Computed values

We ran HSE06+D3 on alpha-KHF2 and found that its lattice constant a is 5.609 Å and its lattice constant c is 6.707 Å. When KHF2 (I4/mcm) is measured, a = 5.681, c = 6.824 Å (tetragonal).